Computed values

formula, space group, system, functional, remark, result
BaMgLaRuO6, "I-4, tetragonal", "rubidium substitutional on barium (RbBa), 1 in 4", PBEsol+DMFT, not the ground state, maximum long-time d-shell magnetic moment in the paramagnetic phase 2.093 μ_B; largest equal-time local magnetic moment of any d shell 2.491 μ_B
Mg14YMn, "P-6m2, hexagonal", -, PBEsol+DMFT, -, maximum long-time d-shell magnetic moment in the paramagnetic phase 3.699 μ_B; largest equal-time local magnetic moment of any d shell 3.768 μ_B
BaNiAuP, P4/nmm, "(101) surface, 3.7 Å film", PBEsol+DMFT, -, maximum long-time d-shell magnetic moment in the paramagnetic phase 0.043 μ_B; largest equal-time local magnetic moment of any d shell 0.979 μ_B
IrRhCoAl3, P4mm, "(110) surface, 8.3 Å film", PBEsol+DMFT, -, maximum long-time d-shell magnetic moment in the paramagnetic phase 0.387 μ_B; largest equal-time local magnetic moment of any d shell 1.427 μ_B; quasiparticle mass enhancement 1/Z 1.360